Sc3Pd2Al7 in R-3m by r²SCAN → NN Pd–Al separation 2.55 Å, nearest-neighbour spacing d(Al–Al) 2.62 Å, NN Sc–Pd separation 3.07 Å, NN Sc–Al separation 3.11 Å
ScTiRh in P4/nmm by r²SCAN → NN Ti–Rh separation 2.67 Å, NN Sc–Rh separation 2.79 Å
Tl4Mg3Cl10 in I4/mmm by r2SCAN+rVV10 → NN Mg–Cl separation 2.45 Å, NN Tl–Cl separation 3.14 Å
YTiTaO6 in P-31c by r²SCAN → NN Ti–O separation 1.96 Å, NN Ta–O separation 1.98 Å, NN Y–O separation 2.30 Å
BaCa2Zn2 in Cmmm by r²SCAN → nearest-neighbour spacing d(Zn–Zn) 2.61 Å, NN Ca–Zn separation 3.10 Å, NN Ba–Zn separation 3.53 Å
TlPa(BO3)2 in C2/c by r²SCAN → NN B–O separation 1.37 Å, NN Pa–O separation 2.17 Å, NN Tl–O separation 2.75 Å
Hf2TiNi3PdAs4 in Pm by r²SCAN → NN Ni–As separation 2.34 Å, NN Pd–As separation 2.49 Å, NN Ti–As separation 2.50 Å, NN Hf–As separation 2.71 Å
Ba5Ca in Cmmm by r²SCAN → NN Ba–Ca separation 4.20 Å, nearest-neighbour spacing d(Ba–Ba) 4.29 Å
Ba2ZnZrTe5 in Cmc21 by r2SCAN+rVV10 → NN Zn–Te separation 2.57 Å, NN Zr–Te separation 2.86 Å, NN Ba–Te separation 3.39 Å
Zr5NiPb3 in P63/mcm by r²SCAN → NN Zr–Ni separation 2.61 Å, nearest-neighbour spacing d(Zr–Zr) 2.96 Å, NN Zr–Pb separation 3.01 Å
Li2PmTbTe4 in P2/m by r2SCAN+rVV10 → NN Li–Te separation 3.02 Å, NN Tb–Te separation 3.09 Å, NN Pm–Te separation 3.13 Å
Tutton salt Tl2Zn(SO4)2·6H2O by r²SCAN → NN H–O separation 0.98 Å, NN S–O separation 1.48 Å, NN Zn–O separation 2.04 Å, NN Tl–O separation 2.79 Å